- brookite TiO2 alloyed with Sn on the Ti sublattice (7 Sn per 8 formula units), a single unstressed quasi-random cell: DFT-LDA (remark: the same calculation in r2SCAN+rVV10 missed its lab check; these methods wrongly put other TiO2 phases below rutile; the brookite cell's phonons weren't tested) ΔE_tot w.r.t. the rutile-type phase 152.0 meV per formula unit
- oxygen-deficient brookite TiO2 with 1 O vacancy and 1 Ti-site Sr per 8 f.u., relaxed to zero stress, lowest-energy configuration sampled: DFT-LDA (remark: the same calculation in r2SCAN+rVV10 missed its lab check; the brookite cell is partly reconstructed; these methods wrongly put other TiO2 phases below rutile; the brookite cell's phonons weren't tested) ΔE_tot w.r.t. the rutile-type phase -60.3 meV per formula unit
- anatase TiO2 with 1 In for Ti and 1 Cl for O in 8 formula units, lowest arrangement found, stress-free: r2SCAN+rVV10 (remark: this method missed its lab check; functionals give different forms of the anatase cell; these methods wrongly put other TiO2 phases below rutile) ΔE_tot w.r.t. the rutile-type phase 106.1 meV per formula unit
- Al/Mo co-substituted anatase TiO2 with 2 Al and 1 Mo on the Ti sublattice per 8 f.u., relaxed to zero stress, lowest-energy configuration sampled: HSE06 on r2SCAN+rVV10 geometries (remark: the same calculation in r2SCAN+rVV10 missed its lab check; these methods wrongly put other TiO2 phases below rutile) ΔE_tot w.r.t. the rutile-type phase -62.2 meV per formula unit
- TiO2 (α-PbO2 prototype, 8 f.u.) with 1 B-for-Ti and 1 Ta-for-Ti substitutions, relaxed to zero stress, lowest-energy configuration sampled: DFT-LDA (remark: the same calculation in r2SCAN+rVV10 missed its lab check; these methods wrongly put other TiO2 phases below rutile; the α-PbO2-type cell's phonons weren't tested) ΔE_tot w.r.t. the rutile-type phase -1.7 meV per formula unit
- α-PbO2-structured TiO2 with 2 Ti replaced by In and 2 O replaced by F in a cell of 8 formula units, relaxed to zero stress, lowest-energy configuration sampled: GGA-PBEsol (remark: the same calculation in r2SCAN+rVV10 missed its lab check; these methods wrongly put other TiO2 phases below rutile; the α-PbO2-type cell's phonons weren't tested) ΔE_tot w.r.t. the rutile-type phase -29.0 meV per formula unit
- α-PbO2-type TiO2 with 4 Ga for Ti and 2 O vacancies in 8 formula units, relaxed to zero stress, lowest-energy configuration sampled: HSE06 on r2SCAN+rVV10 geometries (remark: the same calculation in r2SCAN+rVV10 missed its lab check; the rutile cell is probably only metastable; the α-PbO2-type cell is probably only metastable; the α-PbO2-type cell is partly reconstructed; these methods wrongly put other TiO2 phases below rutile; the α-PbO2-type cell's phonons weren't tested) ΔE_tot w.r.t. the rutile-type phase -173.6 meV per formula unit
- α-PbO2-structured TiO2 with 1 Ti replaced by Ca and 2 O replaced by F in a cell of 8 formula units, relaxed to zero stress, lowest-energy configuration sampled: HSE06 on r2SCAN+rVV10 geometries (remark: the same calculation in r2SCAN+rVV10 missed its lab check; these methods wrongly put other TiO2 phases below rutile; the α-PbO2-type cell's phonons weren't tested) ΔE_tot w.r.t. the rutile-type phase -20.6 meV per formula unit
- oxygen-deficient brookite TiO2 with 1 O vacancy and 2 Ti-site B per 8 f.u., relaxed to zero stress, lowest-energy configuration sampled: DFT-LDA (remark: the same calculation in r2SCAN+rVV10 missed its lab check; the rutile cell is probably only metastable; the brookite cell is partly reconstructed; these methods wrongly put other TiO2 phases below rutile; the brookite cell's phonons weren't tested) ΔE_tot w.r.t. the rutile-type phase -125.2 meV per formula unit
- α-PbO2-type (TiO2)_8 cell with 4 Ti → Sn, a single unstressed quasi-random cell: DFT-LDA (remark: the same calculation in r2SCAN+rVV10 missed its lab check; these methods wrongly put other TiO2 phases below rutile; the α-PbO2-type cell's phonons weren't tested) ΔE_tot w.r.t. the rutile-type phase -23.4 meV per formula unit
- Er-substituted, oxygen-deficient TiO2 (α-PbO2 type, 2 Ti replaced and 1 O removed per 16 f.u.), relaxed to zero stress, lowest-energy configuration sampled: GGA-PBEsol (remark: the same calculation in r2SCAN+rVV10 missed its lab check; the rutile cell can't hold a distortion that may lower it; the α-PbO2-type cell is partly reconstructed; these methods wrongly put other TiO2 phases below rutile; the α-PbO2-type cell's phonons weren't tested) ΔE_tot w.r.t. the rutile-type phase -34.1 meV per formula unit
- α-PbO2-type TiO2, cell relaxed at zero pressure: HSE06 on r2SCAN+rVV10 geometries (remark: the same calculation in r2SCAN+rVV10 missed its lab check; these methods wrongly put other TiO2 phases below rutile; the α-PbO2-type cell's phonons weren't tested) ΔE_tot w.r.t. the rutile-type phase -6.2 meV per formula unit
- anatase TiO2 supercell of 16 formula units with 2 Ti replaced by Gd and 1 O vacancy, relaxed to zero stress, lowest-energy configuration sampled: DFT-LDA (remark: the same calculation in r2SCAN+rVV10 missed its lab check; the rutile cell is partly reconstructed; the rutile cell can't hold a distortion that may lower it; the anatase cell is probably only metastable; these methods wrongly put other TiO2 phases below rutile) ΔE_tot w.r.t. the rutile-type phase -19.9 meV per formula unit
- anatase TiO2 with 1 Mg for Ti and 1 interstitial Mg in 16 formula units, lowest arrangement found, stress-free: GGA-PBEsol (remark: the same calculation in r2SCAN+rVV10 missed its lab check; the rutile cell can't hold a distortion that may lower it; these methods wrongly put other TiO2 phases below rutile) ΔE_tot w.r.t. the rutile-type phase -41.5 meV per formula unit
- TiO2 (α-PbO2 prototype, 8 f.u.) with 2 Sc-for-Ti and 2 Sb-for-Ti substitutions, relaxed to zero stress, lowest-energy configuration sampled: GGA-PBEsol (remark: the same calculation in r2SCAN+rVV10 missed its lab check; the α-PbO2-type cell is partly reconstructed; these methods wrongly put other TiO2 phases below rutile; the α-PbO2-type cell's phonons weren't tested) ΔE_tot w.r.t. the rutile-type phase -45.2 meV per formula unit
- Sc/Ta co-substituted anatase TiO2 with 2 Sc and 2 Ta on the Ti sublattice per 8 f.u., relaxed to zero stress, lowest-energy configuration sampled: r2SCAN+rVV10 (remark: this method missed its lab check; these methods wrongly put other TiO2 phases below rutile) ΔE_tot w.r.t. the rutile-type phase 9.9 meV per formula unit